First-principles data

We ran r²SCAN+U on cobalt(III) oxyhydroxide (CoO$_2$H) (R$\bar{3}$m, #166) and found that its conduction-band effective mass is 1.40 mₑ.

When La$_2$PbSe (I4$_1$/amd, #141) is calculated with r²SCAN+rVV10, the D(E$_F$) with spin-orbit interaction is 0.25 per eV per atom.

We ran r2SCAN on Ra2CmSbO6 (Fm-3m) and found that its number of electrons in occupied 6d states per curium atom is 1.4, its center of gravity of occupied Cm 6d states relative to the valence band edge E$_v$ is -3.65 eV, its number of electrons in occupied 5f states per curium atom is 7.2, its center of gravity of occupied Cm 5f states relative to the valence band edge E$_v$ is -0.98 eV, its Sb 5s orbital occupancy per atom is 0.7 and its VBM-referenced center of mass of the occupied Sb 5s partial DOS is -8.20 eV.

When Fe$_4$Pd$_5$Pt$_4$ (I4/m, #87) is calculated with r2SCAN (remark: metallic, and in good metals electrons carry most of the heat), the B/G is 2.81, the longitudinal acoustic velocity is 4.70 km/s, the transverse speed of sound is 2.31 km/s, the average elastic wave velocity v$_m$ is 2.59 km/s, the θ$_D$ is 317 K and the minimum lattice thermal conductivity is 0.88 W/m-K.

We ran r2SCAN on monoclinic Be<sub>2</sub>AgKF<sub>6</sub> (C2/c, no. 15) and found that its nearest-neighbour Be–F distance is 1.51 Å, its nearest-neighbour Ag–F distance is 2.41 Å and its nearest-neighbour K–F distance is 2.65 Å.

When K$_3$NaO$_6$Th$_2$ (C2/c, #15) is calculated with HSE06, the computed E$_{gap}$ is 5.26 eV.

When IrNbPtV (Pmmm, #47) is calculated with r2SCAN, the bandgap calculated with spin–orbit coupling (SOC) is 0.00 eV.

We ran r2SCAN on Ba$_3$O$_7$Pt$_2$ (Cc, #9) and found that its bandgap calculated with spin–orbit coupling (SOC) is 0.00 eV.